{"formula": "Sc2InO", "sg": "R-3m", "xc": "SevenNet-0 (machine-learned potential)", "remark": "doubtful: it relaxed to a cell whose proportions differ from the given one's by over 8%; without LO-TO splitting", "highest zone-center phonon [cm⁻¹]": 400}
{"formula": "CsC4N3", "sg": "P-1, #2", "xc": "r²SCAN", "formation energy [eV per atom]": 0.03}
{"formula": "BaAu2P4", "sg": "I4/mmm, #139", "xc": "PBEsol", "formation energy [eV per atom]": -0.42}
{"formula": "Ca2LaS3", "sg": "P-3m1, #164", "xc": "PET-OMat-S (machine-learned potential)", "lowest optical phonon at the zone centre (negative if imaginary) [cm⁻¹]": 101.1}
{"formula": "kutnahorite (CaMnC2O6)", "xc": "PBEsol", "volume [Å³ per atom]": 11.0}
{"formula": "BaSrAg2S2Se", "sg": "Cm, #8", "xc": "PBEsol", "remark": "doubtful", "static dielectric constant": 13.4}
{"formula": "Mg2Pd2Al", "sg": "Immm", "case": "+1.5% uniaxial strain along [001]", "xc": "r²SCAN", "density of states within about 0.2 eV of the Fermi level [states/eV per atom]": 0.365, "energy relative to the unstrained cell [meV/atom]": 0.910, "uniaxial stress, positive in tension [GPa]": 1.196}
{"formula": "half-Heusler ScPtSb", "case": "biaxial ε∥ = -3%, (110) plane", "xc": "PBEsol", "computed band gap [eV]": 0.45}
{"formula": "Mg2CdZnO4", "sg": "P4mm, #99", "case": "biaxial ε∥ = -1.5%, (001) plane", "xc": "MACE-MPA-0+D3(BJ) (machine-learned potential)", "volume [Å³ per atom]": 10.7}
{"formula": "PbHgSSe", "sg": "P3m1", "xc": "PBEsol", "lowest optical phonon at the zone centre (negative if imaginary) [cm⁻¹]": 34.80}
{"formula": "CdHfO3", "sg": "R-3", "xc": "DD-RSH-CAM", "computed band gap [eV]": 5.84}
{"formula": "spinel cadmium indate", "sg": "Fd-3m, #227", "case": "biaxial ε∥ = -2%, (110) plane", "xc": "PBEsol", "computed band gap [eV]": 0.99}